The band of the C-C stretch of CH3 bonded to C (one mode per cell) at the reacting site after the step O-SiMe3* + AlMe2(OiPr) → O-AlMe(OiPr)* + SiMe4 (earlier: SiMe3(NMe2) binds at O-H and loses NMe2 as HNMe2) on (101) surface of α-cristobalite SiO₂ with 4.9 Q³ silanols/nm² (cell area 1.6 nm²) was studied in DFT-PBEsol (remark: not checked against measurements; the product may have lower forms), where its surface-normal component of the infrared intensity per cell equals 0.2 km/mol.
The band of the antisymmetric Hf-O stretch of O bonded to three Hf and Mo (mixed with the Hf-O stretch of OH bonded to two Hf; the higher in wavenumber of 2 such; one mode per cell) at the reacting site after the step O-H* + MoF6 → O-MoF5* + HF on hydroxylated m-HfO₂(1̄11) with 2.3 terminal and 2.3 bridging OH groups per nm² (cell area 1.3 nm²) was studied in DFT-PBEsol (remark: not checked against measurements; other bonds also changed, which the equation doesn't show; the product may have lower forms; less sure, as it couples to atoms that were held), where its surface-normal component of the infrared intensity per cell equals 9.6 km/mol.